First-principles data

harmonic transition-state theory on optB88-vdW//rev-vdW-DF2 predicts that the dissociation step *Mo(C2H5)F4 → *MoF4 + *C2H5 on the (110) facet of Mo (remark: the same calculation in rev-vdW-DF2 missed its lab check on barriers; DFT didn't follow the whole path) has a base-10 logarithm of the forward reaction rate constant in s⁻¹ at 200 °C of 11.3, a base-10 logarithm of the forward reaction rate constant in s⁻¹ at 300 °C of 11.7, a base-10 logarithm of the forward reaction rate constant in s⁻¹ at 400 °C of 11.9 and a log10 of the backward rate constant in site⁻¹ s⁻¹ at 300 °C and unit coverages of 5.3.

harmonic transition-state theory on r2SCAN+rVV10//rev-vdW-DF2 predicts that H transfer from EtCp* to the Ru(10-15) surface to form cyclo[C(CH2CH3)CCHCHCH]* and H* (remark: the same calculation in rev-vdW-DF2 missed its lab check on barriers) has a base-10 logarithm of the forward reaction rate constant in s⁻¹ at 200 °C of 10.2, a base-10 logarithm of the forward reaction rate constant in s⁻¹ at 300 °C of 10.7, a base-10 logarithm of the forward reaction rate constant in s⁻¹ at 400 °C of 11.1 and a log10 of the backward rate constant in site⁻¹ s⁻¹ at 300 °C and unit coverages of 5.6.

harmonic transition-state theory on rev-vdW-DF2 gives SiHF2* dissociation to SiHF* + F* at the (211) surface of iridium (remark: this method missed its lab check on barriers) a base-10 logarithm of the forward reaction rate constant in s⁻¹ at 200 °C of 2.7, a base-10 logarithm of the forward reaction rate constant in s⁻¹ at 300 °C of 4.5, a base-10 logarithm of the forward reaction rate constant in s⁻¹ at 400 °C of 5.7 and a log10 of the backward rate constant in site⁻¹ s⁻¹ at 300 °C and unit coverages of 7.4.

harmonic transition-state theory on optB88-vdW//rev-vdW-DF2 gives the reaction CH2NH2(a) → CHNH2(a) + H(a) on Al-terminated γ-TiAl(110) (remark: the same calculation in rev-vdW-DF2 missed its lab check on barriers) a base-10 logarithm of the forward reaction rate constant in s⁻¹ at 200 °C of 3.8, a base-10 logarithm of the forward reaction rate constant in s⁻¹ at 300 °C of 5.4, a base-10 logarithm of the forward reaction rate constant in s⁻¹ at 400 °C of 6.5 and a log10 of the backward rate constant in site⁻¹ s⁻¹ at 300 °C and unit coverages of 3.8.

harmonic transition-state theory on rev-vdW-DF2 gives CCHCHCO* dissociation to CCHCHC* + O* on O/Rh(111) with an initial coverage of 6.0 O atoms/nm² (A = 1.01 nm²) (remark: this method missed its lab check on clean surfaces' barriers; the layer rearranges into a higher form than its reference, and a lower one may exist) a base-10 logarithm of the forward reaction rate constant in s⁻¹ at 200 °C of -9.0, a base-10 logarithm of the forward reaction rate constant in s⁻¹ at 300 °C of -5.2, a base-10 logarithm of the forward reaction rate constant in s⁻¹ at 400 °C of -2.5 and a log10 of the backward rate constant in site⁻¹ s⁻¹ at 300 °C and unit coverages of -0.8.

harmonic transition-state theory on r2SCAN+rVV10//rev-vdW-DF2 gives the dissociation of adsorbed Al(CH3)2Br into adsorbed Al(CH3)Br and CH3 on the Al-terminated Al3Ta(110) surface (remark: the same calculation in rev-vdW-DF2 missed its lab check on barriers; no saddle was found on the path) a base-10 logarithm of the forward reaction rate constant in s⁻¹ at 200 °C of 10.6, a base-10 logarithm of the forward reaction rate constant in s⁻¹ at 300 °C of 11.4, a base-10 logarithm of the forward reaction rate constant in s⁻¹ at 400 °C of 12.0, a log10 of the backward rate constant in site⁻¹ s⁻¹ at 300 °C and unit coverages of 13.1 and a reactive sticking coefficient at 300 °C (log10) of 0.0.

harmonic transition-state theory on r2SCAN+rVV10//rev-vdW-DF2 gives the reaction CH3C* → CH3* + C* on Si-terminated hexagonal MoSi2(10-11) (remark: the same calculation in rev-vdW-DF2 missed its lab check on barriers) a base-10 logarithm of the forward reaction rate constant in s⁻¹ at 200 °C of -7.8, a base-10 logarithm of the forward reaction rate constant in s⁻¹ at 300 °C of -4.1, a base-10 logarithm of the forward reaction rate constant in s⁻¹ at 400 °C of -1.6 and a log10 of the backward rate constant in site⁻¹ s⁻¹ at 300 °C and unit coverages of -6.5.

harmonic transition-state theory on optB88-vdW//rev-vdW-DF2 predicts that chlorine transfer from adsorbed Ta(NH)Cl4 to the N-terminated ε-TaN(10-11) surface to form adsorbed Ta(NH)Cl3 (remark: the same calculation in rev-vdW-DF2 missed its lab check on barriers; a bond is so stretched that an adsorbate may be little more than its pieces; the path may not begin at the reactant's pose) has a base-10 logarithm of the forward reaction rate constant in s⁻¹ at 200 °C of 11.6, a base-10 logarithm of the forward reaction rate constant in s⁻¹ at 300 °C of 11.7 and a base-10 logarithm of the forward reaction rate constant in s⁻¹ at 400 °C of 11.8.